CaZnPH [R-3m], (11-20) surface, 4.0 Å film
functional: PET-OMAD-S (machine-learned potential)
surface energy: 0.75 J/m²